First-principles data

Na2Te (space group Fm-3m) | r2SCAN | cell parameter a 7.291 angstrom [observed: a = 7.329 Å (antifluorite)]